In5Ga3P4Sb4 (space group Pm) was studied in DFT-PBE (remark: doubtful: it includes the strain energy of another functional's geometry), where its energy relative to the composition-weighted average of In₂PSb and Ga₂PSb in their R3m forms equals 4.862 meV per atom.